| compound | symmetry | theory | refractive index at 589 nm for light polarized along b | n(589 nm) at 29° from c | RI at 589 nm (vibration direction 43° from a) |
|---|---|---|---|---|---|
| C2H3KN4O4 | P21/c | r2SCAN+rVV10 shifted to the HSE06 gap | 1.83 | 1.83 | 2.06 |